At the r2SCAN level, Na2Cr2PaS6 (C2/m, No. 12) shows a calculated total gap width in the non-metallic spin channel of 2.60 eV.
At the r²SCAN+rVV10 level, Ba2ZnBi2 (Cmc21) shows an electron band mass of 0.11 mₑ.